First-principles data

amorphous In-Ga-Zn oxide (In:Ga:Zn = 5:1:3), O atom (bonded to 2 In and 1 Ga; to 2 In, 1 Ga and 1 Zn without the defect; 3.97 Å from the defect) at interstitial H (charge -1; as H on metal; nearest metals In at 1.9 Å, In at 2.1 Å, Ga at 2.2 Å, Zn at 3.0 Å and Zn at 3.1 Å) by r²SCAN (remark: not checked against measurements; a learned potential made the glass; usually not the lowest form at this charge; without the cell's charged background, about 0.2 eV higher per unit of positive charge; with the core hole its sign may differ) => initial-state O 1s core-level binding energy shift relative to the O average in the defect-free film 0.26 eV, initial-state chemical shift of the O 1s XPS binding energy from the same atom's defect-free value -0.19 eV
a-InGaZnO$_{4}$ obtained at a quenching rate of 3 K ps⁻¹, O atom (bonded to 2 In and 2 Zn; 3.53 Å from the defect) at an O vacancy holding one H (charge +1; as H on metal; the missing O was bonded to 3 In; nearest metals In at 1.9 Å, In at 2.2 Å, In at 2.3 Å, Ga at 2.9 Å and Ga at 3.5 Å) by r²SCAN (remark: such values missed their lab check; a learned potential made the glass; the sign means little, as η is near 1) => electric quadrupole coupling constant C_Q of the O-17 nucleus 1.09 MHz, η (EFG) 0.96
α-cristobalite SiO$_{2}$(101) surface with a single-silanol density of 4.9 nm⁻², reaction O-SiH(NMe2)2* + H2O → O-SiH(NMe2)(OH)* + HNMe2 (co-reactant's ligand exchange; following O-H* + SiH(NMe2)3 → O-SiH(NMe2)2* + HNMe2; the grafted Si is bonded to one O of the surface), surface cell area 1.63 nm² by RPBE//r²SCAN+rVV10 (remark: not checked against measurements) => reactant adsorption energy (negative if bound) -0.16 eV, ΔE$_{rxn}$ from the separated reactants to the separated products, at the most favourable site found -0.77 eV
one adsorbed Cu atom at an A-type step (square microfacet) of Cu(111) with an alternating Cu–Sn step edge by r²SCAN+rVV10 (remark: this method missed its lab check on metal adatoms; the adatom is metastable, as it's lower once it enters or rearranges the surface; the added element's arrangement is assumed) => adsorption energy of the adatom attached to the step from the lower terrace, free-atom reference (negative = bound) -3.792 eV